DFT results

Al(acac)Cl adsorbed on Al/Ir-terminated IrAl(110) (acac: acetylacetonate) was studied in rev-vdW-DF2, where its d(Al_ads–Ir_surf), shortest equals 2.48 Å, its nearest-neighbor distance from adsorbate Al to surface Al equals 2.74 Å, its d(C_ads–Ir_surf), shortest equals 2.22 Å, its d(O_ads–Al_surf), shortest equals 1.86 Å, its maximum C–C bond distance in the adsorbate equals 1.52 Å and its Al–O bond length in the adsorbate equals 1.86 Å.